First-principles data

Y2Ga3Al3 (Pmmm, No. 47); DFT (r2SCAN); unscreened plasma frequency 6.08 eV; Fermi velocity vF (rms) 8.66 ×10⁵ m/s; electrical resistivity times electron MFP 12.7 ×10⁻¹⁶ Ω m²; minimum plasma frequency 5.97 eV; largest principal value of ωp 6.21 eV; resistivity–mean free path product along the best axis 11.8 ×10⁻¹⁶ Ω m²
HoCuSi (P6_3/mmc, No. 194); DFT (r2SCAN); G 63.9 GPa; elastic modulus (E) 159 GPa; Poisson's ratio 0.25; theoretical density 7.82 g cm⁻³; K 99.6 GPa; universal elastic anisotropy (AU) 0.68
AuInGa3 (P2_1/m, No. 11); DFT (r2SCAN); energy width ΔE of the hyperbolic window 0.00 eV; mean imaginary dielectric constant ε₂ due to interband transitions at wavelengths of 800 to 2500 nm 85
La2Ge3Si (Imm2, No. 44); DFT (r2SCAN); bulk modulus B0 71 GPa